First-principles data

When an N atom (bonded to 2 C and Hf, and to Ru of the surface; one of 3 alike) of intact adsorbed Hf(NEt2)4 on clean Ru(0001) surface (θ = 0.63 nm⁻²) is calculated with PBEsol ΔSCF on r2SCAN+rVV10 geometries (remark: not checked against measurements), the core-level N 1s binding-energy shift (relative to N bonded to 2 C and Hf in gaseous Hf(NEt2)4, after adding the adsorbate-free surface's work function) is 1.11 eV.
We ran HSE on interstitial W inside the layer in free-standing monolayer 2H-MoS2 (remark: the same atoms are lower as another defect; not checked against measurements) and found that its formation energy of the neutral defect relative to bulk bcc W is 5.00 eV.
We ran PBEsol on r2SCAN+rVV10 geometries on a zero-bias junction of w-Ga0.67Sc0.33N(0001) with V-terminated VN(111) on both sides (8-cation-layer film, minority cations ordered in zigzag chains, rocksalt VN electrodes strained to the film lattice, monodomain) (remark: not checked against measurements; an interface reacted; rough, as the potential in the film isn't linear) and found that its out-of-plane electric field in the film (negative when opposite to the polarization) is 0.1 MV/cm.
When the fcc-Cu Σ5 (310)/[001] STGB (uniaxial tensile strain along the GB normal, no Poisson contraction, 0 K, 40-site bicrystal, narrowest width 3.6 Å, GB separation 12 Å, cutoff energy 520 eV) is calculated with GGA-PBEsol (remark: not checked against measurements; usually a few % past an instability), the ideal tensile strength (maximum normal stress) is 18.5 GPa.